Simulation summary

Within r²SCAN+rVV10, the reaction SiH3Cl(g) → SiH2Cl* + H* (dissociative adsorption) at facing atoms of two dimer rows (bare Si and bare Si) on clean Si(001)-2×1 (2.36 nm² cell) is found to have a Si-Si distance at the transition state (a bond that the reaction forms) of 3.01 Å, a saddle-point distance R(H···Si) of the bond formed in the reaction of 1.69 Å and a TS bond length of the scissile Si-H bond of 1.68 Å.